{"compound": "(110) BaCd surface", "space_group": "Pm-3m", "system": "5.9-Å-thick slab", "method": "LDA", "calculated energy band gap [eV]": 0.00}
{"compound": "YClBr2", "space_group": "C2/m", "method": "HISS", "calculated energy band gap [eV]": 5.62}
{"compound": "HfVZrCrN4", "space_group": "Pmm2", "method": "AM05", "calculated energy band gap [eV]": 0.00}
{"compound": "LaYCu4O8", "space_group": "I-4", "method": "PBEsol", "calculated energy band gap [eV]": 0.00}